{"formula": "a-Fe56B35P9 (at.%)", "xc": "DFT (r2SCAN)", "remark": "a learned potential made the glass", "harmonic heat capacity at 500 K [J g⁻¹ K⁻¹]": 0.599, "harmonic heat capacity at 600 K [J g⁻¹ K⁻¹]": 0.616}
{"formula": "a-(Ta2O5)0.93(Lu2O3)0.07", "xc": "r2SCAN+rVV10", "remark": "a learned potential made the glass", "harmonic heat capacity at 100 K [J g⁻¹ K⁻¹]": 0.126, "harmonic heat capacity at 150 K [J g⁻¹ K⁻¹]": 0.184, "harmonic heat capacity at 200 K [J g⁻¹ K⁻¹]": 0.229, "harmonic heat capacity at 250 K [J g⁻¹ K⁻¹]": 0.263, "harmonic heat capacity at 300 K [J g⁻¹ K⁻¹]": 0.289, "harmonic heat capacity at 400 K [J g⁻¹ K⁻¹]": 0.323}
{"formula": "amorphous Fe40Ni40B20 alloy (at.%)", "xc": "DFT (r2SCAN)", "remark": "a learned potential made the glass", "harmonic heat capacity at 100 K [J g⁻¹ K⁻¹]": 0.237, "harmonic heat capacity at 150 K [J g⁻¹ K⁻¹]": 0.332, "harmonic heat capacity at 200 K [J g⁻¹ K⁻¹]": 0.390, "harmonic heat capacity at 250 K [J g⁻¹ K⁻¹]": 0.426, "harmonic heat capacity at 300 K [J g⁻¹ K⁻¹]": 0.449, "harmonic heat capacity at 400 K [J g⁻¹ K⁻¹]": 0.476}
{"formula": "a-Hf0.82Lu0.18O0.764N0.764", "xc": "r2SCAN+rVV10", "remark": "a learned potential made the glass", "harmonic heat capacity at 500 K [J g⁻¹ K⁻¹]": 0.281, "harmonic heat capacity at 600 K [J g⁻¹ K⁻¹]": 0.290}
{"formula": "amorphous Fe67Ti19Zr14", "xc": "DFT (r2SCAN)", "remark": "a learned potential made the glass; some cells are partly ordered", "harmonic heat capacity at 100 K [J g⁻¹ K⁻¹]": 0.247, "harmonic heat capacity at 150 K [J g⁻¹ K⁻¹]": 0.324, "harmonic heat capacity at 200 K [J g⁻¹ K⁻¹]": 0.361, "harmonic heat capacity at 250 K [J g⁻¹ K⁻¹]": 0.381, "harmonic heat capacity at 300 K [J g⁻¹ K⁻¹]": 0.392, "harmonic heat capacity at 400 K [J g⁻¹ K⁻¹]": 0.404}
{"formula": "a-(In2O3)0.396(ZnO)0.561(Ga2O3)0.043", "xc": "r2SCAN+rVV10", "remark": "a learned potential made the glass", "harmonic heat capacity at 500 K [J g⁻¹ K⁻¹]": 0.462, "harmonic heat capacity at 600 K [J g⁻¹ K⁻¹]": 0.474}
{"formula": "a-B40H31N29 (mass density 2.009 g cm⁻³)", "xc": "r2SCAN+rVV10", "remark": "a learned potential made the glass", "harmonic heat capacity at 500 K [J g⁻¹ K⁻¹]": 1.67, "harmonic heat capacity at 600 K [J g⁻¹ K⁻¹]": 1.88}
{"formula": "a-Ge23Te77 (at.%)", "xc": "r2SCAN+rVV10", "remark": "a learned potential made the glass", "harmonic heat capacity at 500 K [J g⁻¹ K⁻¹]": 0.215, "harmonic heat capacity at 600 K [J g⁻¹ K⁻¹]": 0.215}
{"formula": "a-Ge40Te53S7 (at.%)", "xc": "r2SCAN+rVV10", "remark": "a learned potential made the glass", "harmonic heat capacity at 500 K [J g⁻¹ K⁻¹]": 0.249, "harmonic heat capacity at 600 K [J g⁻¹ K⁻¹]": 0.250}
{"formula": "amorphous Co64Fe12Zr9B15 alloy (at.%)", "xc": "DFT (r2SCAN)", "remark": "a learned potential made the glass", "harmonic heat capacity at 500 K [J g⁻¹ K⁻¹]": 0.439, "harmonic heat capacity at 600 K [J g⁻¹ K⁻¹]": 0.445}
{"formula": "amorphous Fe76Co13Ta11 alloy (at.%)", "xc": "DFT (r2SCAN)", "remark": "a learned potential made the glass; some cells are partly ordered", "harmonic heat capacity at 100 K [J g⁻¹ K⁻¹]": 0.203, "harmonic heat capacity at 150 K [J g⁻¹ K⁻¹]": 0.269, "harmonic heat capacity at 200 K [J g⁻¹ K⁻¹]": 0.302, "harmonic heat capacity at 250 K [J g⁻¹ K⁻¹]": 0.320, "harmonic heat capacity at 300 K [J g⁻¹ K⁻¹]": 0.330, "harmonic heat capacity at 400 K [J g⁻¹ K⁻¹]": 0.341}
{"formula": "amorphous Si51K28B16Li5 oxide", "xc": "r2SCAN+rVV10", "remark": "a learned potential made the glass; the cells have voids", "harmonic heat capacity at 100 K [J g⁻¹ K⁻¹]": 0.343, "harmonic heat capacity at 150 K [J g⁻¹ K⁻¹]": 0.482, "harmonic heat capacity at 200 K [J g⁻¹ K⁻¹]": 0.594, "harmonic heat capacity at 250 K [J g⁻¹ K⁻¹]": 0.688, "harmonic heat capacity at 300 K [J g⁻¹ K⁻¹]": 0.766, "harmonic heat capacity at 400 K [J g⁻¹ K⁻¹]": 0.885}